DFT results

| Formula | Space group | System | Theory | Result |
|---|---|---|---|---|
| C3Sc2Zr4 | #12 | - | PBEsol | lowest optical phonon at the zone centre (negative if imaginary) 152.2 cm⁻¹ |
| BaZnGe | P63/mmc | +0.8% biaxial strain in the (0001) plane | HSEsol | lowest optical phonon at the zone centre (negative if imaginary) 67.15 cm⁻¹ |
| AuNi2Zn | #119 | with the lattice vectors of AuCu2Zn | MACE-MPA-0 (machine-learned potential) | lowest optical phonon at the zone centre (negative if imaginary) 86.91 cm⁻¹ |
| CrReNi8 | P4/m | - | HSE06 | lowest optical phonon at the zone centre (negative if imaginary) 137.2 cm⁻¹ |
| AuSiY | #186 | - | HSE06 | lowest optical phonon at the zone centre (negative if imaginary) 72.71 cm⁻¹ |
| L12 Pd3Ti | #221 | (001) plane strained biaxially by +1% | r2SCAN | lowest optical phonon at the zone centre (negative if imaginary) 128.3 cm⁻¹ |
| O8SiSn6 | #216 | pressure: 2.5 GPa | r2SCAN | lowest optical phonon at the zone centre (negative if imaginary) -76.36 cm⁻¹ |
| Ga2Na2O2SSe | #6 | - | PBEsol | lowest optical phonon at the zone centre (negative if imaginary) 71.40 cm⁻¹; mean electronic relative permittivity 4.073; long-wavelength refractive index (mean over directions) 2.018 |